Calculated properties

compound & space group & case & functional & result \\
\hline
Bi1 F4 K1 & R-3m, no. 166 & - & LDA & elastic constant C$_{33}$ 62.61 GPa; elastic constant C$_{44}$ 21.89 GPa; isotropic Poisson ratio (VRH) 0.309; polycrystalline longitudinal sound velocity 4.033 km s⁻¹; speed of sound (shear waves, polycrystal) 2.118 km s⁻¹; elastic-constant Debye temperature T$_D$ 279.5 K \\
Al$_2$YLaO$_6$ & I$\bar{4}$2m, No. 121 & -2.4% uniaxial deformation along [100] & PET-MAD-S 1.6 (machine-learned potential) & energy relative to the unstrained structure 6.318 meV/atom; uniaxial stress (tension positive) -8.156 GPa \\
SnTe$_2$ & P6$_3$mc, No. 186 & - & HSEsol & calculated band gap E$_g$ 0.0 eV \\
AlTa$_6$SiC$_4$ & P$\bar{6}$m2, No. 187 & - & PET-OMAD-S (machine-learned potential) & Voigt–Reuss–Hill shear modulus 117.0 GPa; Young's modulus E in the Hill approximation 298.6 GPa; elastic constant C$_{11}$ 339.5 GPa; elastic constant C$_{12}$ 127.0 GPa; elastic constant C$_{13}$ 184.0 GPa; elastic constant C$_{33}$ 339.2 GPa \\
PtSnSe$_2$S$_2$ & - & isolated sheet, +4.5% in-plane biaxial strain & MACE-MPA-0+D3(BJ) (machine-learned potential) & lowest zone-center optical phonon frequency (negative if imaginary) 81.13 cm-1 \\
In2B4N3P3 & Cm & - & PBE+D4 & electronic density of states near the Fermi level (within about 0.4 eV) 0.172 states/eV per atom \\
FeV & Pm$\bar{3}$m, No. 221 & - & PBEsol & elastic-constant Debye temperature T$_D$ 423.8 K \\
ZnI2 & P42/nmc & - & r²SCAN+D3(BJ) & average volume per atom 36 Å³/atom \\
AlGaInAs$_3$ & P3m1, No. 156 & - & PBEsol & crystallographic density D$_x$ 4.921 g/cm3; mean nearest-neighbour distance 2.486 Å; unit-cell parameter a 4.094 Å; c-axis lattice parameter 20.29 Å; ⟨d$_{NN}$⟩ (As site, 4-fold coordination) 2.518 Å \\
SnSi4C3Ge2 & I-4m2 & - & SCAN & electronic density of states near the Fermi level (within about 0.2 eV) 0.107 states/eV per atom \\
Mn2FeNi9 & Cmmm & - & MACE-MPA-0 (machine-learned potential) & lowest zone-center optical phonon frequency (negative if imaginary) 112.5 cm-1 \\
dolomite CaMgC2O6 & R-3 & -3.6% biaxial strain in the (0001) plane, other dimensions held & HSE06@PBE & calculated minimum vertical band gap 7.711 eV \\